DFT results

We ran r²SCAN on a V_O–H complex near the Si(001)/HfO2 interface (2.7 Å into amorphous HfO2 from interface 1, the upper Si(001) face against HfO2) (remark: one site in one model; a nearby site is lower; a lower state of another sort isn't counted; a lower structure may be missing; the passivant doesn't stay bonded at the defect; includes a wider rearrangement of the stack; its depth differs with its charge; not checked against measurements) and found that its binding energy (positive if bound) relative to interstitial H 6.9 Å into the amorphous HfO2 (Fermi level at the VBM of Si) is -0.15 eV.